Simulation summary

| compound | system | theory | remark | EB(Ir 4f7/2) (EF = 0, calibrated to one experimental line) [eV] | Ir 4f7/2 relative binding energy (substrate line set to zero) [eV] |
|---|---|---|---|---|---|
| (111) surface of iridium with 25% of its fcc hollows occupied by oxygen in a 2×2 superstructure | surface Ir atom (bonded to H and 9 Ir, and to Al of the adsorbate; 1.1 Å below the adsorbate-free surface's top heavy atom) beside reacted AlHMe2 (split into CH3Al (on Ir and O), H (on Ir) and CH3 (on O)), adsorbed at an areal density of 0.98/nm² | PBEsol ΔSCF on r2SCAN+rVV10 geometries | its lab check passed, but had no case like this; other products may be lower | 60.54 | -0.27 |